Computed values

At the PBEsol level, Al₂TeSSe in Cc shows a volume of 28 Å³ per atom. According to r²SCAN+SOC, the (110) surface plane of YRhGe in Pnma (9.1 Å film) (remark: doubtful: the cells may differ in a second way, such as a distortion that only some of them made, so their differences needn't come from the stated change) has a density of states within about 0.2 eV of the Fermi level of 0.675 states/eV per atom. At the PBEsol level, neutral Oᵢ in CaMnRhP₂ in I-4m2 (25-atom cell) shows a density of states within about 0.4 eV of the Fermi level of 0.482 states/eV per atom. At the HSE06+D3 level, a freestanding sheet of HBiSe₂O₆ in Cc (1 layer) shows a theoretical smallest direct gap of 5.421 eV. According to r2SCAN, neutral v_{Al} in Y₃FeAl₃Sn₂ in P-62m (27-atom cell) has a density of states within about 0.4 eV of the Fermi level of 0.480 states/eV per atom. According to r2SCAN, Ta₅VCrGa in Pmm2 (remark: doubtful) has a formation energy of 0.0 eV per atom. At the HSEsol level, Ag_{In} in Rh₃In₃Ga in R-3m (8.33% Ag) shows a density of states within about 0.4 eV of the Fermi level of 0.319 states/eV per atom. According to PBEsol, CdHgSnSiP4 in Ama2 has a volume of 23 Å³ per atom. According to PBEsol, neutral v_{Ge} (site 2 of 4) in Sn₅Ge₇ in P2 (24-atom cell, Sn-rich) has a formation energy of 1.4 eV. According to HSE06, SrCaMg4O6 in C2 has a volume of 12 Å³ per atom. At the rVV10 level, the (001) surface plane of ReTe₂ in Pa-3 (13.1 Å film) shows a work function of 4.7 eV. At the r2SCAN level, the (11-20) surface plane of TiNbCAs in P-3m1 (8.1 Å film) shows a mean distance to the nearest neighbour of 2.226 Å, a distance between the film's outermost nuclei of 7.309 Å and a shortest distance between two atoms of 2.047 Å. At the r2SCAN level, NiCN2 in Cmcm shows a largest spin moment on one atom of 1.422 μB. At the PBEsol level, the (100) surface plane of ordered Ga₀.₂Al₀.₈As₀.₂Sb₀.₈ in Imm2 (4.3 Å film) shows an electron affinity of 3.8 eV. At the PBEsol+DMFT level, ordered CsFeI₂.₅Br₀.₅ in Cm shows a largest lasting moment of a d shell in the paramagnet of 3.814 μB and a largest instantaneous moment of a d shell of 3.843 μB. According to r2SCAN, neutral Oᵢ in Ir₂ZnGa in P4/mmm (32-atom cell) has a largest shift of a host atom of 0.312 Å. At the PBEsol level, neutral v_{W} (site 6 of 6) in ordered Hf₀.₅Ti₀.₅W₇ in Cmmm (32-atom cell) shows a density of states within about 0.4 eV of the Fermi level of 0.565 states/eV per atom. At the HSE06 level, a slab model of the (010) surface of Hf₃Pd₂NiGaAl₂ (about 12 Å thick ({10-10} on the underlying hexagonal axes), with Au for the outermost Pd) shows a theoretical band gap of 0.0 eV. At the r2SCAN level, Ga substituting for Ge (site 2 of 7) in Sn3Ge7Si6 in Cm (1 in 14) (remark: doubtful) shows a substitution energy of 0.0 eV. According to r²SCAN+rVV10, neutral Va_{S} (next to 1 Nb and 2 V) in a sheet of VMoNbS₆ (27-atom cell) (remark: doubtful: the moment doesn't fit the electron count, so bands are partly filled on this k-mesh) has a theoretical gap between filled and empty levels of 0.000 eV. According to PBEsol, BiInO3 in Pnma has a formation energy of -1.5 eV per atom. At the PBEsol level, a slab model of the (001) surface of La₄GeSb (about 9 Å thick (on the ordered crystal's own axes), with Bi for the outermost Sb) shows a work function of 3.6 eV. At the r²SCAN+D4 level, the (010) surface of Na2TlAs in P21/m (4.5 Å film) shows an ionization potential of 2.9 eV. According to HSE06, the (110) surface of W2Mo3 in I4/mmm (4.4 Å film) has a work function of 4.6 eV. At the HISS+SOC level, the (11-20) surface of BaAgZn2 in R-3m (4.5 Å film) shows a theoretical band gap of 0.0 eV. According to PET-OMat-S (machine-learned potential), K₂MnI₆ in Fm-3m has a bulk modulus of 10 GPa. At the r2SCAN level, PtSi₂ in Fm-3m shows a lattice constant a of 5.764 Å, a density of 8.713 g/cm³, a mean distance to the nearest neighbour of 2.496 Å and a mean distance from Pt to its 8 nearest neighbours of 2.496 Å. At the PBEsol level, ordered Hf₀.₃₇₅Zr₀.₆₂₅N in P3m1 shows a bulk modulus of 270 GPa. According to TPSS, CoRhAs₂P₂ in Pc (remark: doubtful: it includes the strain energy of another functional's geometry) has a formation energy of -0.5 eV per atom. According to r2SCAN, CaCoO₂ in Cmmm has a largest spin moment on one atom of 2.594 μB, a density of states within about 0.4 eV of the Fermi level of 0.641 states/eV per atom and a spin polarisation near the Fermi level of -92.50 %. According to PET-OMat-S (machine-learned potential), TaV₃Cr₂Co₂ in I4mm has a bulk modulus of 201 GPa. At the v2-sregTM level, a sheet of Hf2TaSe6 in R-3 (1 layer) shows a work function of 5.0 eV.